Calculated properties

[r²SCAN+rVV10] bare Co(0001), surface Co atom (bonded to H and 9 Co; level with the adsorbate-free surface's top heavy atom; one of 2 alike) beside the adsorbed product of the step GeH4 → GeH3* + H*, coverage 1.19 per nm² (remark: the product may have lower forms): bond length d(Co-H) = 1.74 Å, Co-Co bond length (min) = 2.41 Å, d_max(Co–Co) = 2.47 Å